Computed values

According to HSE, a (100)-oriented surface of Ca4ZnO5 (space group I4, #79) (11.0 Å film) has a calculated electronic band gap of 3.74 eV.